First-principles data

[r2SCAN ΔSCF on r2SCAN+rVV10 geometries] fluorinated monoclinic HfO2(-111), with 18.3 F per nm², C atom (bonded to 3 H and C; C-C 1.52 Å) of intact adsorbed AlEt3, coverage 0.76 per nm² (remark: not checked against measurements; the surface is metastable, as it has a lower form; partly dissociated, with a bond stretched by over 18%; a bond of the surface opens): C 1s BE shift from gas-phase Et3Al (reference atom: C bonded to 3 H and C) = 0.33 eV, initial-state C 1s CLS vs. C bonded to 3 H and C in gas-phase AlEt3 = 1.51 eV, screening contribution to the C 1s CLS with respect to C bonded to 3 H and C in AlEt3(g) = -1.18 eV